Computed values

CdHgSSe (Cm), As substituting for S (site 1 of 4), 1 in 8
functional: vdW-DF-cx
remark: doubtful: it includes the strain energy of another functional's geometry
substitution energy: 1.93 eV

BaPdAgZn (R3m)
functional: optB86b-vdW
D(E) averaged from about 0.2 eV below to about 0.2 eV above E_F: 0.401 states/eV per atom
⟨v_F⟩: 5.672 10⁵ m/s

ordered In0.5Al0.5Se (Pmn2_1)
functional: AM05
cell volume per atom: 24.8 Å3/atom

Pd2In (C2/m), neutral B interstitial, 36-atom cell
functional: DFT-PBEsol
D(E) averaged from about 0.4 eV below to about 0.4 eV above E_F: 0.343 states/eV per atom

SbS2, selenium substituting for sulfur (SeS) (next to 1 Sb) in a sheet, sublattice concentration 1/20
functional: BLYP+D3
remark: doubtful: it includes the strain energy of another functional's geometry
substitution energy: 0.39 eV

Ruddlesden-Popper Sr3Mn2O7
functional: BEEF-vdW
remark: not the ground state
maximum local spin moment: 2.628 Bohr magnetons

BaSr3Mg2S4Br4 (Amm2)
functional: DFT-PBEsol
remark: doubtful: the cell and its end members may not have kept one structure
formation energy referenced to the I4/mmm phases of Ba2MgS2Br2 and Sr2MgS2Br2: 1.826 meV atom⁻¹

Zr2TiN (Immm), neutral interstitial carbon (C_{i}), 36-atom host supercell, chemical potentials taken from the elemental phases
functional: hybrid DFT (HSE06)
remark: doubtful: it includes the strain energy of another functional's geometry
ΔE_f: -1.96 eV

Sc5Ru4Ga (P4/mmm), (110) surface, 9.1 Å film
functional: hybrid DFT (HSE06)
theoretical band-gap energy: 0.00 eV

Ni6InSb (P-6m2), neutral nickel vacancy (VNi) (site 2 of 2), 24-atom host supercell, chemical potentials taken from the elemental phases
functional: hybrid DFT (HSE06)
remark: doubtful: it includes the strain energy of another functional's geometry
ΔE_f: 0.70 eV

Rh5NiIn6 (P2/m)
functional: PET-OMat-S (machine-learned potential)
cell volume per atom: 16.8 Å3/atom

PtAg3(100) slab (I4/mmm), 8.1 Å thin film
functional: DFT-PBEsol
surface energy per unit area: 1.36 J m⁻²

NbSn2S3Se3 (P3m1), arsenic substituting for selenium (AsSe) (site 1 of 3), sublattice concentration 1/12
functional: vdW-DF2
D(E) averaged from about 0.4 eV below to about 0.4 eV above E_F: 0.341 states/eV per atom

Sr2TiPtO6 (I4/m)
functional: HISS
theoretical band-gap energy: 3.50 eV

Ba3RhC3N3 (P63/m), (0001) surface, 5.7 Å film
functional: r2SCAN+SOC
remark: doubtful: it includes the strain energy of another functional's geometry
surface energy per unit area: 0.55 J m⁻²

NbIr3 (R-3m)
functional: OFR2
theoretical band-gap energy: 0.00 eV

HgIn2PbBr4 (C2/m)
functional: DFT (LDA)
remark: doubtful: it relaxed to a cell whose proportions differ from the given one's by over 8%
E_f: -0.93 eV/atom

ordered Hf0.8Zr0.2S0.2Se1.8 (P3m1), neutral zirconium on the hafnium site (ZrHf) (site 4 of 4), 45-atom host supercell, chemical potentials taken from the elemental phases
functional: SCAN+rVV10
remark: doubtful: it includes the strain energy of another functional's geometry
ΔE_f: -0.16 eV

ScZrTi2P2(100) slab (I4mm), 3.7 Å thin film
functional: DFT (r2SCAN)
E_vac − E_F: 3.54 eV

Ag4Zn3 (P6/mmm)
functional: hybrid DFT (HSE06)
remark: doubtful: the cell's symmetry or starting geometry may have kept it from a lower structure
D(E) averaged from about 0.4 eV below to about 0.4 eV above E_F: 0.298 states/eV per atom

V3Cr3Ge2(10-10) slab (R32), 7.5 Å thin film
functional: HSEsol
theoretical band-gap energy: 0.00 eV

Ti2VB2 (P4/mbm), neutral interstitial helium (He_{i}), 30-atom host supercell, chemical potentials taken from the elemental phases
functional: OFR2
remark: doubtful: it includes the strain energy of another functional's geometry
ΔE_f: 2.98 eV

TiCr2 (Fd-3m), hafnium substituting for titanium (HfTi), sublattice concentration 1/8
functional: hybrid DFT (HSE06)
D(E) averaged from about 0.4 eV below to about 0.4 eV above E_F: 0.404 states/eV per atom

MgTiIrGa (F-43m), Nb substituting for Ti, 1 in 16
functional: hybrid DFT (HSE06)
remark: doubtful: it includes the strain energy of another functional's geometry
substitution energy: 1.76 eV